First-principles data

| compound | case | theory | remark | Co 2p3/2 chemical shift referenced to the substrate's own Co 2p3/2 line [eV] |
|---|---|---|---|---|
| bare Co(0001) | surface Co atom (bonded to 9 Co, and to Cl and Mo of the adsorbate; 0.2 Å above the adsorbate-free surface's top heavy atom) beside the adsorbed product of the step MoO2Cl2 → MoOCl2* + O*, coverage 1.19 per nm² | PBEsol ΔSCF on r2SCAN+rVV10 geometries | its lab check passed, but had no case like this; the product may have lower forms; about the mean of a spin-split line | -0.14 |
| CoSi$_{2}$(111) (bare, Si-Co-Si termination) | surface Co atom (bonded to 7 Si, and to Si of the adsorbate; 0.5 Å below the adsorbate-free surface's top heavy atom; one of 2 alike) beside reacted trisilylamine (split into H7NSi3 (on Co and Si), H (on Co) and H (on Co and Si)), surface coverage 0.91 nm⁻² | PBEsol ΔSCF on r2SCAN+rVV10 geometries | its lab check passed, but had no case like this; other products may be lower | 0.29 |